{"compound": "GeSi₆C₇", "space_group": "I-4m2, no. 119", "method": "MACE-MPA-0+D3(BJ) (machine-learned potential)", "cell volume per atom [Å³ per atom]": 11}